Simulation summary

[r2SCAN] aluminum nitride AlN (P63mc), ordered alloy with Sc substituting for 1 of 8 Al atoms, hexagonal wurtzite, P3m1-symmetric Al7ScN8 cell with no net charge, stretched along [0001], free of lateral and shear stress: transverse strain along [2-1-10] at 15% tensile strain = -2.0 %, transverse strain along [2-1-10] at 15.6% tensile strain = -2.0 %, transverse strain along [2-1-10] at 16% tensile strain = -2.0 %
[r2SCAN] c-BN, (H_i + C_N) complex, charge 0, atom: C with 1 H at 1.07 Å and 4 B at 1.56 to 1.69 Å, part of the defect: ground-state q_Bader(C) = -1.89 e
[DD-PBE0] an O vacancy holding one H in amorphous In-Ga oxide (In:Ga = 1:2), Fermi level at the conduction band minimum, against ½O2 and ½H2 (remark: a learned potential made the glass; not checked against measurements; some of its traps are shallow in r2SCAN, and may ionise in a larger cell): SD of E_form over sites (charge state -1) = 0.59 eV
[r2SCAN+rVV10] amorphous WO3 with 4.1 OH per nm² (a model of tungsten's native oxide), reaction MoCl5 → MoCl4* + Cl* at a full inhibitor layer of butanethiol (bound by BuSH + OH* → C4H9S* + H2O; 4.1 per nm²), 1.46 nm² cell (remark: not checked against measurements; from a constrained structure, not a true saddle; one patch of a glass that a learned potential made): apparent activation energy relative to the separated reactants = -0.71 eV, transition-state destabilization by the inhibitor (positive if raised), inhibited minus uninhibited surface at their respective best sites = 0.03 eV
[harmonic transition-state theory on rev-vdW-DF2] reaction Al(CH3CH(CH2)CH3)3I* → Al(CH3CH(CH2)CH3)2I* + CH3CH(CH2)CH3* on Al-terminated θ-CuAl2(001) (remark: this method missed its lab check on barriers; only an estimate, as no saddle converged): log10(k_1/s⁻¹), forward step, T = 200 °C = 9.1, log10(k_1/s⁻¹), forward step, T = 300 °C = 9.8, log10(k_1/s⁻¹), forward step, T = 400 °C = 10.3, lg(k_rev/s⁻¹) at 300 °C, site-normalised, unit coverages = 4.9
[r2SCAN-D4//ωB97X-D3(BJ)] gaseous ZnMe(CH2SiMe3), name: methyl(trimethylsilylmethyl)zinc (remark: not checked against measurements): IE_ad = 8.09 eV
[HSE06] alpha-quartz SiO2 (P3221), (H_i + N_O) complex, charge +1, spin 1/2, about C1 symmetry, nucleus: O with 2 Si at 1.58 to 1.62 Å, 2.77 Å from the atom with the most spin: principal component of A(¹⁷O) with the smallest absolute value = 3.81 MHz, intermediate-magnitude principal value of the ¹⁷O hyperfine tensor = 3.87 MHz, ¹⁷O principal hyperfine coupling constant (largest in magnitude) = -8.20 MHz, A_iso^core(¹⁷O) = 3.11 MHz
[rev-vdW-DF2] MoH/Mo(110) adsorption system: shortest Mo(adsorbate)–Mo(surface) bond length = 2.38 Å, minimum adsorbate–surface H–Mo distance = 1.96 Å, intra-adsorbate Mo–H bond length = 1.96 Å
[HSE06] zincite (ZnO), (N_O + Cu_Zn) complex, charge 0, spin 1, about C1 symmetry, nucleus: O with 4 Zn at 1.98 to 1.99 Å, 3.75 Å from the atom with the most spin: p-orbital spin population in the atom's PAW sphere = 0.027 electrons
[RPBE//rev-vdW-DF2] dissociation of SiIN(C(CH3)(NCH3))(CH3)* into Me-amd* and SiI* on the Si-terminated (011) surface of MnP-type RhSi (axes b < a < c), Me-amd: N,N'-dimethylacetamidinate (remark: not checked against measurements): reaction energy for separately adsorbed reactants and products = -0.01 eV
[harmonic transition-state theory on optB88-vdW//rev-vdW-DF2] reaction Al(N(CH3)2)2(CH3)* → Al(N(CH3)2)2* + CH3* on Al-terminated Al3Ta(110) (remark: the same calculation in rev-vdW-DF2 missed its lab check on barriers): log10(k_1/s⁻¹), forward step, T = 200 °C = 1.3, log10(k_1/s⁻¹), forward step, T = 300 °C = 3.4, log10(k_1/s⁻¹), forward step, T = 400 °C = 4.9, lg(k_rev/s⁻¹) at 300 °C, site-normalised, unit coverages = 7.3, common logarithm of the reaction probability per molecule striking the surface from the gas at 300 °C = 0.0
[r2SCAN] amorphous mixed oxide of indium, gallium and zinc in the atomic proportions 10:1:1, In atom (bonded to 5 O at 2.05 to 2.27 Å), defect-free, melt-quenched sample 1 (remark: such values missed their lab check, which had only other elements; a learned potential made the glass; the sign means little, as η is near 1): ¹¹⁵In C_Q = -181 MHz, quadrupolar asymmetry parameter η_Q = 0.95